Ni2PdO4 in Cmmm; r2SCAN; average on-site plus induced spin moment μ_s per Ni: 1.85 μ_B
CuGdO₂ in R3̄m; r2SCAN; average on-site plus induced spin moment μ_s per Gd: 7 μ_B
MnO₆Ti₂Zn in R3; r²SCAN+U; average on-site plus induced spin moment μ_s per Mn: 5 μ_B
Ca2EuP2 in P-3m1; r²SCAN+U; average on-site plus induced spin moment μ_s per Eu: 6.98 μ_B